DFT results

Q: What does DFT (PBEsol) give for ScCo2Ag (P4/mmm)?
A: The magnetic moment is 0.43 μB per atom.

Task: estimate the PBEsol+SOC result for MnIr3 (P4/mmm) (remark: not the ground state).
Answer: magnetic moment 0.00 μB per atom

Task: estimate the PBE0 result for NaTlFe2Se4 (C2) (constrained to the NaTlFe2S4 lattice).
Answer: magnetic moment 0.00 μB per atom

Task: estimate the DFT (PBEsol) result for Eu4STe3 (C2/m).
Answer: magnetic moment 3.48 μB per atom